Calculated properties

Zr7C2N5 (P-1), neutral Zr vacancy (next to 3 C and 3 N), 28-atom cell
functional: HISS
density of states within about 0.4 eV of the Fermi level: 0.178 states/eV per atom

Co₅Sn₇ (#107), substitutional iron impurity at the cobalt site (Fe_{Co}) (9-fold site), substitution level 1/15
functional: HSE
density of states within about 0.4 eV of the Fermi level: 0.353 states/eV per atom

VPt₃Te₈ (#164), substitutional tantalum impurity at the platinum site (Ta_{Pt}) (site 2 of 2), substitution level 1/9
functional: rVV10
density of states within about 0.4 eV of the Fermi level: 0.592 states/eV per atom
spin polarisation near the Fermi level: 38.43 %
net spin moment of the cell: 5.743 μB
largest spin moment on one atom: 1.874 μB

β-LiPb (#221), substitutional indium impurity at the lead site (In_{Pb}), substitution level 1/16
functional: r²SCAN
density of states within about 0.4 eV of the Fermi level: 0.332 states/eV per atom

RhSn2 (I4/mcm), Sc substituting for Rh, 1 in 8
functional: GGA-PBEsol
density of states within about 0.4 eV of the Fermi level: 0.452 states/eV per atom

RhGe₄ (#152)
functional: BEEF-vdW
density of states within about 0.4 eV of the Fermi level: 0.275 states/eV per atom

Zr₂PtGe₂ (#127)
functional: vdW-DF2
remark: doubtful: the average over energy may be far from the value at the Fermi level itself, and can even change the other way
density of states within about 0.4 eV of the Fermi level: 0.509 states/eV per atom

Hf₂Ge (#140)
functional: LDA (VWN)
density of states within about 0.4 eV of the Fermi level: 0.497 states/eV per atom

HfNi4Au (F-43m), neutral Au-on-Ni antisite, 24-atom cell
functional: r²SCAN
density of states within about 0.4 eV of the Fermi level: 0.620 states/eV per atom

Y₂Ag₂MgGa₂ (#12)
functional: LDA
density of states within about 0.4 eV of the Fermi level: 0.585 states/eV per atom

NbCr₂ (#141)
functional: LDA
density of states within about 0.4 eV of the Fermi level: 1.168 states/eV per atom

TaTi₂SnSe₈ (#156), substitutional bismuth impurity at the titanium site (Bi_{Ti}) (site 2 of 2), 25% Bi doping
functional: HSE06+D3(BJ)
density of states within about 0.4 eV of the Fermi level: 0.241 states/eV per atom

Hf4Ta2Al3C3 (C2/c)
functional: HSE12
density of states within about 0.4 eV of the Fermi level: 0.240 states/eV per atom

Zr₈C₃N₄O (#166)
functional: r²SCAN
density of states within about 0.4 eV of the Fermi level: 0.260 states/eV per atom

CaCu2O3 (Pmmn), Nb substituting for Ca, 1 in 8
functional: vdW-DF2
density of states within about 0.4 eV of the Fermi level: 0.347 states/eV per atom

PdCu₂In (#123), neutral palladium-on-indium antisite defect (Pd_{In}), 32-atom host supercell
functional: GGA-PBEsol
density of states within about 0.4 eV of the Fermi level: 0.338 states/eV per atom

Mg₄Ir₂GeSi (#187), substitutional aluminum impurity at the germanium site (Al_{Ge}), substitution level 1/4
functional: optPBE-vdW
density of states within about 0.4 eV of the Fermi level: 0.343 states/eV per atom

Ba₂Al (#139), neutral aluminum vacancy defect (Vac_{Al}), 27-atom host supercell
functional: r²SCAN+SOC
density of states within about 0.4 eV of the Fermi level: 0.917 states/eV per atom

Au3In2Sb (C2/m)
functional: r²SCAN+SOC
remark: doubtful
density of states within about 0.4 eV of the Fermi level: 0.370 states/eV per atom

IrSn2 (Fm-3m), Mn substituting for Sn, 1 in 16
functional: r²SCAN
density of states within about 0.4 eV of the Fermi level: 0.444 states/eV per atom
spin polarisation near the Fermi level: 4.75 %
net spin moment of the cell: 3.766 μB
largest spin moment on one atom: 4.198 μB

1T-zirconium ditelluride, substitutional iron impurity at the zirconium site (Fe_{Zr}), substitution level 1/9
functional: HSE
density of states within about 0.4 eV of the Fermi level: 0.198 states/eV per atom
spin polarisation near the Fermi level: 17.15 %
net spin moment of the cell: 4.811 μB
largest spin moment on one atom: 3.818 μB

MgTi₄S₈ (#166)
functional: r²SCAN
density of states within about 0.4 eV of the Fermi level: 0.471 states/eV per atom

TiMo₂Pt (#131)
functional: HSE
density of states within about 0.4 eV of the Fermi level: 0.906 states/eV per atom

Sr2NiAgAl4 (Pm)
functional: vdW-DF2
density of states within about 0.4 eV of the Fermi level: 0.468 states/eV per atom